Simulation summary

ωB97M-V//ωB97X-D3(BJ) run on gaseous AlCl3(PMe3), name: trichloro(trimethylphosphine)aluminium (remark: the ion is at best metastable) finished: Al 3s character of the added electron's orbital in the dissociated anion = 37 %, Al 3p character of the added electron's orbital in the dissociated anion = 31 %, Cl 3p character of the added electron's orbital in the dissociated anion = 24 %, contribution from outside the free atoms' occupied shells to the added electron's orbital in the fragmented anion = 6 %, rms radius of the added electron's orbital after fragmentation of the anion = 2.0 Å
ωB97M-V//ωB97X-D3(BJ) run on gaseous AlBr3(OMe2), name: tribromo(dimethyl ether)aluminium finished: Al 3s character of the added electron's orbital in the dissociated anion = 36 %, Br 4p character of the added electron's orbital in the dissociated anion = 29 %, Al 3p character of the added electron's orbital in the dissociated anion = 25 %, contribution from outside the free atoms' occupied shells to the added electron's orbital in the fragmented anion = 9 %, rms radius of the added electron's orbital after fragmentation of the anion = 2.2 Å